Calculated properties

| crystal | symmetry | system | functional | remark | tensile surface stress averaged over directions [N/m] |
|---|---|---|---|---|---|
| Hg4Ni(100) surface | No. 229 | a half layer of Hg termination above Ni | r2SCAN | - | -0.6 |
| Rh2CrSe4(100) surface | No. 12 | a half layer of Cr termination above 2 Se | r2SCAN | - | 0.4 |
| SmRb3P2S8(10-1) surface | No. 4 | Rb termination above S | r²SCAN+rVV10 | 4f levels left out | 0.1 |
| Ti4CN3(010) surface | No. 13 | Ti2N2 termination above Ti2CN | r2SCAN | - | 1.3 |
| Ga2Cr3V3(10-11) surface | No. 155 | a half layer of Cr termination above VCrGa | r2SCAN | - | 1.0 |
| SnP2O3Cl8(001) surface | No. 2 | a half layer of Cl termination above a half layer of Cl and P | r²SCAN+rVV10 | - | 0.0 |
| Pd2Ba3Sb4(010) surface | No. 12 | Pd2Ba3Sb4 termination above Pd2Ba3Sb4 | r²SCAN+rVV10 | - | 0.1 |
| Sn3AgZr5(10-10) surface | No. 193 | Sn termination above Zr | r2SCAN | - | 2.8 |